Computed values

Compound	Case	Theory	Remark	Result
surface reaction HCOO_ads → HCO_ads + O_ads on single-crystal W(110)	-	rev-vdW-DF2	this method missed its lab check; the saddle has no imaginary mode on a rigid slab; the saddle is mainly another motion than the bond's breaking	intrinsic activation energy of the surface step, from the adsorbed reactant 0.19 eV
the reaction Zn(iPr-amd)(C2H5)* → Zn(C2H5)* + iPr-amd* on Cu(111)	iPr-amd: N,N'-diisopropylacetamidinate	optB88-vdW//rev-vdW-DF2	the same calculation in rev-vdW-DF2 missed its lab check; the top lies below the separated reactants or products	intrinsic activation energy of the surface step, from the adsorbed reactant -0.05 eV; apparent activation energy relative to the gas-phase reactant -1.73 eV
Mo(HF)NF4* dissociation to MoNF4* + HF* on β-Mo2N(001) (Mo/N termination)	-	rev-vdW-DF2	this method missed its lab check	intrinsic activation energy of the surface step, from the adsorbed reactant 0.26 eV
the reaction CH2CHCO* → CHCHCO* + H* on Rh(111)	-	rev-vdW-DF2	this method missed its lab check	intrinsic activation energy of the surface step, from the adsorbed reactant 0.54 eV
I loss from SiIN(C(CH3)(NCH3))(CH3)* to give SiN(C(CH3)(NCH3))(CH3)* + I* on the Ni/Si-terminated (111) facet of NiSi	-	optB88-vdW//rev-vdW-DF2	the same calculation in rev-vdW-DF2 missed its lab check; the surface itself rearranges	intrinsic activation energy of the surface step, from the adsorbed reactant 0.21 eV
dissociation step *Ir(CH2CHCH2)(CH2CHCH) → *Ir(CH2CHCH2) + *CH2CHCH on the (211) facet of Ir	-	optB88-vdW//rev-vdW-DF2	the same calculation in rev-vdW-DF2 missed its lab check	intrinsic activation energy of the surface step, from the adsorbed reactant 0.47 eV
elementary step CO* -> C* + O* on the Ru(10-15) surface	-	rev-vdW-DF2	this method missed its lab check	intrinsic activation energy of the surface step, from the adsorbed reactant 0.89 eV; apparent activation energy relative to the gas-phase reactant -1.28 eV
CH3OH* → CH2OH* + H* on the Si-terminated C54-TiSi2(111) surface	-	rev-vdW-DF2	this method missed its lab check	intrinsic activation energy of the surface step, from the adsorbed reactant 1.38 eV; apparent activation energy relative to the gas-phase reactant 0.90 eV
dissociation of adsorbed Nb(CH3)3 into adsorbed Nb(CH3)2 and CH3 on the Si-terminated NbSi2(10-12) surface	-	RPBE//rev-vdW-DF2	the surface itself rearranges; an earlier saddle may be higher; only an estimate, as no saddle converged	intrinsic activation energy of the surface step, from the adsorbed reactant 0.16 eV
surface reaction MoF5_ads → MoF4_ads + F_ads on single-crystal Mo(110)	-	RPBE//rev-vdW-DF2	it probably has a faster way to split	intrinsic activation energy of the surface step, from the adsorbed reactant 0.13 eV; apparent activation energy relative to the gas-phase reactant -2.49 eV
the reaction Al(CH3CH(CH2)CH3)3* → Al(CH3CH(CH2)CH3)2* + CH3CH(CH2)CH3* on Al/Ni-terminated NiAl(110) precovered with 12.2 Al per nm²	1.64 nm² cell	r²SCAN+rVV10//rev-vdW-DF2	the same calculation in rev-vdW-DF2 missed its lab check on clean surfaces' barriers	intrinsic activation energy of the surface step, from the adsorbed reactant 0.04 eV; apparent activation energy relative to the gas-phase reactant -1.22 eV; transition-state destabilization relative to the clean surface, both energies referenced to the gas (positive = less stable) 0.11 eV
CH3C(CH)CH2(ads) → CH3C(C)CH2(ads) + H(ads) on Al-terminated Al3Ta(110)	-	rev-vdW-DF2	this method missed its lab check	intrinsic activation energy of the surface step, from the adsorbed reactant 0.79 eV
the reaction O2* → 2 O* on Si-terminated MnP-type RhSi(011) (axes b < a < c)	-	RPBE//rev-vdW-DF2	it probably has a faster way to split	intrinsic activation energy of the surface step, from the adsorbed reactant 0.00 eV; apparent activation energy relative to the gas-phase reactant -1.65 eV
CH3C(CH)NCH(ads) → CH2C(CH)NCH(ads) + H(ads) on Si-terminated CoSi2(111)	-	rev-vdW-DF2	this method missed its lab check	intrinsic activation energy of the surface step, from the adsorbed reactant 1.00 eV
C2H5* → CH3* + CH2* on the N-terminated ε-TaN(10-11) surface	-	rev-vdW-DF2	this method missed its lab check	intrinsic activation energy of the surface step, from the adsorbed reactant 1.29 eV
dissociation step *CHNH → *CH + *NH on the (0001) facet of Co	-	rev-vdW-DF2	this method missed its lab check; the saddle has no imaginary mode on a rigid slab	intrinsic activation energy of the surface step, from the adsorbed reactant 0.80 eV